PBEsol ΔSCF on r²SCAN+rVV10 geometries gives an F atom (bonded to B, and to Hf of the surface) of intact adsorbed BF3 on hydroxylated monoclinic HfO₂(001) surface (7.6 bridging OH/nm²) (θ = 0.95 nm⁻²) (remark: its lab check passed, but had no case like this) a F 1s core ionization energy (relative to the vacuum level of the surface with no adsorbate, calibrated using one experimental peak) of 691.29 eV.
optB88-vdW on rev-vdW-DF2 geometries predicts that an ordered monolayer of the phosphonic acid C4H11O3P (R-PO(OH)2 → RPO3H* + ½ H2, R = butyl) on clean Re(0001) (remark: this kind of calculation missed its lab check) has an energetically most favorable coverage on a per-molecule basis (out of 3.81, 4.36 and 5.08) of 5.08 molecules/nm².
r²SCAN gives C on Al's site in wurtzite AlN in P63mc (net spin 1 μB at charge -2 and 0 μB at charge -3, in a metastable form at charge -3) (remark: it has rearranged away from the named sites; one charge is never the lowest (negative U); this method missed its lab check) an ε(2-/3-) − Ev of 4.66 eV and an Ec − ε(2-/3-) of 0.25 eV.
r²SCAN predicts that an ordered alloy with As on 1 of 16 Si sites in Si in Fd-3m (neutral Si15As cell of symmetry F-43m) (remark: good to about 1 Å³) has a solute-induced change in volume ΔV per atom of arsenic, referenced to the pure matrix of 0.8 Å3.
r²SCAN+rVV10 on rescaled rev-vdW-DF2 geometries gives substitutional Rh at the Ru site 2.2 Å below the Ru/Si-terminated (110) surface of CsCl-type RuSi (remark: the same calculation in rev-vdW-DF2 missed its lab check on pure metals) a substitution energy of Rh for Ru relative to bulk Rh and bulk Ru of -0.18 eV and a segregation energy E_seg with respect to the same type of site at a depth of 4.2 Å (negative if this site is favoured) of -0.19 eV.
r²SCAN ΔSCF on r²SCAN+rVV10 geometries gives a Ga atom (in C2H5Ga; bonded to C, and to 3 Pt of the surface) of reacted GaEt3 (split into C2H5Ga (on Pt) and 2 × C2H5 (on Pt)) on clean Pt(111) (θ = 0.94 nm⁻²) (remark: not checked against measurements; other products may be lower) a ΔBE Ga 2p3/2 + φ (ref. Ga bonded to 3 C in gaseous GaEt3, φ of the adsorbate-free surface) of -0.77 eV, an initial-state part of the Ga 2p3/2 shift (relative to Ga bonded to 3 C in gaseous GaEt3, after adding the adsorbate-free surface's work function) of 2.10 eV and a final-state (screening) part of the Ga 2p3/2 shift (relative to Ga bonded to 3 C in gaseous GaEt3, after adding the adsorbate-free surface's work function) of -2.87 eV.
rev-vdW-DF2 gives the band of the O-H stretch of OH bonded to Si (one mode per cell) at the reacting site before the step Si-O-H* + HfCl4 → Si-O-HfCl3* + HCl (earlier: SiCl4 binds at O-H and loses Cl as HCl, then H2O replaces the grafted group's Cl with OH, releasing HCl (three times)) on α-cristobalite SiO2(101) with 4.9 single silanols per nm² (1.6 nm² cell) a mean internuclear distance r of the bonds taking part in the stretch of 0.969 Å.
HSE06 predicts that N on O's site near the interface of amorphous HfO2 on amorphous In3GaZn2O8 (6.4 Å into the amorphous In3GaZn2O8 from interface 1, at a site bonded to 1 Ga + 2 In + 1 Zn) (remark: one site in one model; a metastable level; the glass itself may hold the carrier; includes a wider rearrangement of the stack; this method missed its lab check) has a +2/0 CTL referenced to the VBM of amorphous In₃GaZn₂O₈ of 1.94 eV, a +1/0 CTL referenced to the VBM of amorphous In₃GaZn₂O₈ of 1.46 eV, an energy from the +1/0 transition level up to the amorphous In₃GaZn₂O₈ CBM of 0.80 eV, a +1/0 CTL referenced to the VBM of amorphous HfO₂ of 1.62 eV and an energy from the +1/0 transition level up to the amorphous HfO₂ CBM of 3.93 eV.
HSE06 on r²SCAN geometries predicts that an O atom (bonded to 4 Zn; 3.85 Å from the defect) at an O vacancy (charge 0; the missing O was bonded to 1 Ga and 2 Zn; nearest metals Ga at 1.5 Å, Zn at 1.7 Å, Zn at 2.2 Å, Zn at 3.1 Å and Zn at 3.2 Å) in non-crystalline In–Ga–Zn oxide with [In]:[Ga]:[Zn] = 1:1:4 (remark: such values missed their lab check; a learned potential made the glass; the sign means little, as η is near 1) has a nuclear quadrupole coupling constant C_Q of ¹⁷O of -2.19 MHz.
r²SCAN predicts that Sc/V co-doped tetragonal HfO₂ (P42/nmc) with 3.12% Sc and 3.12% V on the cation sites (fully relaxed, single Hf₃₀ScVO₆₄ SQS) (remark: the same calculation in r2SCAN+rVV10 missed its lab check; the tetragonal cell is distorted, and is tetragonal only on average; the cell is held, and may deform if free; linear only in small fields; functionals disagree widely) has a mean static k value at fixed strain of 30.4, a smallest principal component of the clamped static dielectric tensor of 18.6, an intermediate principal component of the static permittivity tensor (clamped) of 34.1 and a largest eigenvalue of the static dielectric tensor at fixed strain of 38.6.
rev-vdW-DF2 predicts that CH₃CO adsorbed on Ni-terminated δ-Ni₂Si(100) (axes b < a < c) precovered with 15.3 Si per nm² (1.05 nm² of surface per periodic cell) (remark: the surface itself rearranges) has a shortest C-Si distance (adsorbate C, surface Si) of 1.94 Å, a shortest O-Si distance (adsorbate O, surface Si) of 1.67 Å, an internal C-H bond length of the adsorbate of 1.10 Å, an adsorbate C–C bond length of 1.52 Å and an internal C-O bond length of the adsorbate of 1.43 Å.
r²SCAN+rVV10 gives Zn-Sn co-doped h-BN-like GaN (25% Zn, 25% Sn of cation sites), constrained to be planar (fully relaxed, single Ga₂₄Zn₁₂Sn₁₂N₄₈ SQS) an effective coordination number of N of 3.6 and a d_mean(N), bond length of 2.001 Å.